Calculated properties

formula; symmetry; method; formation energy from the elements [eV/atom]
Sc₆RhZn₅; Cmmm; r²SCAN; -0.52
CsLi₂UCl₆; C2/c; r2SCAN+U; -2.14
Hf₅Ge₂Si₂; Cmce; r²SCAN; -0.79
Ga(PHS₃)(SH); P1; r2SCAN+rVV10; -0.32
RbAgNdCl5; C2/c; r2SCAN+rVV10; -2.06
Sr₂₀Ta₈O₃₉; P1; r²SCAN; -3.19
Ir₃Bi₂S₂; C2/m; r²SCAN; -0.17
Ce₃NiS₆; Cmc2₁; r²SCAN; -1.90
SrPd₃As₂; C2/m; r²SCAN; -0.74
NaNpBr₅; C2/c; r2SCAN+rVV10; -1.62
CaIrGe; Pnma; r²SCAN; -0.73
Rh₂AuGa₂; P4/mbm; r²SCAN; -0.48
LaCo₂Al₃; Cmcm; r²SCAN; -0.46
TiCo₅Ga₄; P4/mmm; r²SCAN; -0.26
Zn₂SnSe₄; I-4; r2SCAN+rVV10; -0.64
C11H14N2O5; P-1; r2SCAN+rVV10; -0.28
ZrZn2Sn; P4/mmm; r²SCAN; -0.35
KLiTiO₃; Cmcm; r²SCAN; -2.76
BaCuPS₄; I-4; r2SCAN+rVV10; -0.96
CaCoGa₄; Pmma; r²SCAN; -0.38
ZrTiAsP; P6₃mc; r²SCAN; -1.36
SrLaN₄; C2; r²SCAN; -0.83
CaCo₄As₂; P4₂/mnm; r²SCAN; -0.33
Co5Pd; C2/m; r²SCAN; 0.06